First-principles data

Calculations on a sheet of GeBi2Te4 (+1% uniaxial strain in its plane, at right angles to a shortest lattice vector, other dimensions held) with revPBE (remark: doubtful) yield an electron affinity of 4.33 eV.